{"compound": "a-Si3N4 with 4.3 NH2/nm² and 4.3 NH/nm²", "system": "reaction N-H* + MoO2Cl2 → N-MoO2Cl* + HCl at a full inhibitor layer of 1,2-ethanedithiol (bound by ethanedithiol + NH2* → C2H5S2* + NH3; 3.4 per nm²), less one molecule per cell,, supercell area of 1.16 nm²", "method": "HSE06-D3(BJ)//r²SCAN+rVV10", "remark": "not checked against measurements; its edge-sharing tetrahedra may be unusually reactive; one patch of a glass that a learned potential made; the reference layer relaxed to a lower form; the slab has a lower form", "reaction energy to the adsorbed products, relative to the separated reactants [eV]": -0.58, "reaction energy between isolated reactants and isolated products [eV]": -0.19}